With DD-PBE0 on HSE06 geometries, we obtain for the (N_O–Ta_Hf) defect complex in m-HfO2 (charge +1, spin 1/2, on the O site with 3 Hf at a mean 2.08 Å, about C1 symmetry, nucleus: Hf with 6 O at 2.05 to 2.24 Å and 1 N at 2.16 Å, 2.16 Å from the atom with the most spin) (remark: hardly checked against measurements for such a metal; this charge is never the stable one; the isotropic part lacks core polarization) an isotropic hyperfine coupling constant of ¹⁷⁷Hf of -19.0 MHz and a ¹⁷⁷Hf anisotropic hyperfine parameter b (A∥ = a + 2b) of 1.24 MHz. With HSE06 hybrid DFT, we obtain for the (Al_Si–Al_Si) defect complex in 4H-SiC (4H polytype, charge -1, spin 1/2, on the hexagonal site of Si and the hexagonal site of Si, about Cs symmetry, nucleus: Al with 4 C at 1.96 to 2.01 Å, part of the defect, 2.0 Å from the atom with the most spin, mean of 2 alike) (remark: the isotropic part lacks core polarization) an aluminum-27 A-tensor principal value closest to zero of -15.8 MHz, an aluminum-27 A-tensor principal value ranked second by magnitude of -42.7 MHz and an aluminum-27 A-tensor principal value with the largest magnitude of -44.0 MHz. Calculations on interstitial B in a stack with an a-Al2O3 dielectric and Ru(0001) top and bottom electrodes (1.5 Å from the electrode's outer plane at interface 1, 10.5×10¹³ per cm²) with HSE06 hybrid DFT (remark: one site in one model; run without spin; not checked against measurements) yield a formation energy at the electrode's Fermi level (against α-rhombohedral B) of -1.44 eV. Calculations on an In atom (bonded to 5 O at 2.02 to 2.35 Å) in non-crystalline In–Ga–Zn oxide with [In]:[Ga]:[Zn] = 1:2:1 (defect-free, quenched sample 6) with HSE06 on r2SCAN geometries (remark: such values missed their lab check, which had only other elements; a learned potential made the glass) yield an indium-115 quadrupolar coupling C_Q of 181 MHz.